Calculations on BeZn3SeTe3 in Amm2, #38 with WC yield a hole effective mass m_h* harmonically averaged over directions of 0.224 mₑ.